First-principles data

Formula  Space group  Method  Average volume per atom [Å^3/atom]
Al2CrMnO4Cl4  Fmm2  rVV10  15.7
Al4CuRu  R-3m  GGA-PBE  16.7